crystal  symmetry  case  functional  volume per atom [Å3/atom]
La6Te4SO  C2/m, No. 12  under 4 GPa pressure  PET-MAD-S 1.6 (machine-learned potential)  28
La2ScSnN  P4/mmm, No. 123  -  PET-OMAD-S (machine-learned potential)  23